Relaxed structures from a DFT study of the gas-phase oxidative addition Rh(Me-amd)(CO)2 + HF → RhH(Me-amd)F(CO)2; Me-amd: N,N'-dimethylacetamidinate

They can include metastable forms and fragments. Learned potentials proposed many of the starting structures.

A free molecule (6 C, 1 F, 10 H, 2 N, 2 O and 1 Rh atoms, singlet), relaxed in ωB97X-D3(BJ):
22
pbc="F F F"
Rh 1.601 -0.03 -0.145
C -1.006 -0.065 -2.264
H -1.049 1.028 -2.415
H -0.451 -0.503 -3.107
H -2.035 -0.463 -2.307
N -0.339 -0.405 -1.029
C -0.87 -0.231 0.159
C -2.281 0.191 0.443
H -2.668 -0.31 1.342
H -2.946 -0.026 -0.402
H -2.289 1.278 0.624
N 0.051 -0.4 1.123
C -0.088 0.185 2.44
H -1.062 -0.069 2.889
H 0.698 -0.219 3.095
H 0.016 1.284 2.409
C 2.086 -1.84 -0.041
O 2.346 -2.939 0.061
C 2.901 0.514 -1.471
O 3.658 0.897 -2.219
F 1.016 1.85 -0.083
H 2.71 0.274 0.9

The reactants' complex (6 C, 1 F, 10 H, 2 N, 2 O and 1 Rh atoms, singlet), relaxed in ωB97X-D3(BJ):
22
pbc="F F F"
Rh -0.327 -0.767 -1.464
C 2.042 -0.837 0.747
H 2.801 -1.192 0.036
H 2.551 -0.175 1.468
H 1.647 -1.712 1.292
N 1.012 -0.125 0.006
C -0.029 0.447 0.661
C -0.025 0.699 2.14
H 0.899 1.22 2.43
H -0.047 -0.263 2.677
H -0.889 1.295 2.454
N -1.019 0.69 -0.166
C -2.303 1.221 0.241
H -2.876 0.508 0.86
H -2.189 2.162 0.803
H -2.895 1.442 -0.657
C -1.802 -1.053 -2.576
O -2.725 -1.206 -3.229
C 0.688 -2.059 -2.359
O 1.333 -2.845 -2.876
F 2.352 1.574 -1.504
H 1.801 0.975 -0.987
